Simulation summary

When Ru replacing Ni at the Σ7 (321) symmetric tilt boundary about [-111] in CsCl-type NiAl (one solute atom per 0.92 nm²) is calculated with RPBE (remark: not checked against measurements), the solute binding energy at the most stable site relative to a substitutional site in bulk NiAl, negative if bound is -0.08 eV.